Formula & Space group & Method & Result \\
\hline
ScInSe$_{2}$ & P6$_{3}$/mmc & PBEsol, harmonic & softest optical mode frequency at q = 0 in GGA-PBEsol (negative if unstable) 42 cm-1; GGA-PBEsol frequency of the top Gamma-point phonon excluding the LO shift 291 cm-1; PBEsol frequency of the softest cell-doubling mode (negative values denote imaginary modes) 24 cm-1; most negative imaginary-mode wavenumber calculated with the PBEsol functional (0 if none) 0 cm-1; maximum phonon frequency (PBEsol) 291 cm-1; average phonon frequency (PBEsol) 124 cm-1 \\
NaCl-type promethium nitride & - & PBEsol, harmonic & softest optical mode frequency at q = 0 in GGA-PBEsol (negative if unstable) -74 cm-1; GGA-PBEsol frequency of the top Gamma-point phonon excluding the LO shift -74 cm-1; PBEsol frequency of the softest cell-doubling mode (negative values denote imaginary modes) 101 cm-1; most negative imaginary-mode wavenumber calculated with the PBEsol functional (0 if none) -74 cm-1; maximum phonon frequency (PBEsol) 529 cm-1 \\